Cl-terminated Si(100)-(2×1), one Cl per dimer atom, etch step (*Ge)(*Si)SiCl2 + HCl(g) → (*Si)SiCl3 + *GeH (HCl breaking the Si-Ge back bond; once the site has reacted with 1 Cl2; Ge in place of one of the site's Si neighbours), 1.18 nm² surface cell by RPBE//r2SCAN+rVV10 (remark: not checked against measurements; includes the strain of a crowded layer) → E_ads of the reactant prior to reaction (more negative = stronger binding) 0.20 eV, ΔE_rxn (separated reactants → product) -0.04 eV